r²SCAN predicts that Ce1 K3 O9 Ta2 [P-3m1] has a magnetic moment of 0.07 μB/atom.